DFT results

crystal	symmetry	functional	result
Ge$_2$PtSiSr	I4mm	DFT (r2SCAN)	unscreened plasma energy of free electrons 5.06 eV; least unscreened plasma energy over polarisations 4.52 eV; lowest plasmon 14.57 eV; plasmonic quality −ε1/ε2 at 633 nm 0.18; sunlight absorbed by an opaque piece 42 %; daylight through a 10 nm film 34 %
RuSe$_6$Ti$_3$	R$\bar{3}$	DFT (r2SCAN)	plasma frequency 2.02 eV; rms Fermi velocity 2.44 ×10⁵ m/s; resistivity times mean free path 31.1 ×10⁻¹⁶ Ω m²; lowest plasma frequency 1.64 eV; highest plasma frequency 2.18 eV; resistivity times mean free path along best axis 26.6 ×10⁻¹⁶ Ω m²
CuPbSe$_3$Yb	Cmcm	DFT (r2SCAN)	states at the Fermi level 0.57 per eV per atom
Pd3Pt2Zn	Cmmm	DFT (r2SCAN)	plasma frequency 5.38 eV; rms Fermi velocity 4.31 ×10⁵ m/s; resistivity times mean free path 8.70 ×10⁻¹⁶ Ω m²; lowest plasma frequency 4.69 eV; highest plasma frequency 6.31 eV; resistivity times mean free path along best axis 6.45 ×10⁻¹⁶ Ω m²
Ga$_2$La$_3$Rh$_4$Si$_2$	Immm	DFT (r2SCAN)	energy of formation -1.0 eV/atom
AsCl$_2$F$_6$Rb$_3$	C2/m	DFT (r2SCAN)	field gradient Vzz (As) 0.86 ×10²¹ V/m²; field gradient's asymmetry (As) 0.03; quadrupole coupling size (As) 6.47 MHz; highest NQR line (As) 3.24 MHz; field gradient Vzz (Cl) 1.87 ×10²¹ V/m²; field gradient's asymmetry (Cl) 0.21
BaLaIr	P-3m1	r2SCAN+rVV10	resistivity times mean free path along worst axis 33.9 ×10⁻¹⁶ Ω m²
Ce$_2$K$_3$Se$_6$V	C2/m	r2SCAN+rVV10	nearest neighbours (V–Se) 2.74 Å; nearest neighbours (Ce–Se) 2.91 Å; nearest neighbours (K–Se) 3.22 Å
AlHf$_2$Ru$_3$	P4/mmm	DFT (r2SCAN)	computed band gap with spin-orbit coupling 0.00 eV
Ce2RuZn4	P4/nmm	DFT (r2SCAN)	mean Bader charge (Ce) 1.23 e; mean Bader charge (Ru) -0.85 e; mean Bader charge (Zn) -0.40 e
Ca$_2$O$_3$Rb$_2$	P2$_1$/c	DFT (r2SCAN)	nearest neighbours (Ca–O) 2.21 Å; nearest neighbours (Rb–O) 2.85 Å
Cl$_6$MnPbV	P$\bar{3}$1c	r2SCAN+U+rVV10	hole mass (in the ab plane) 17 m_e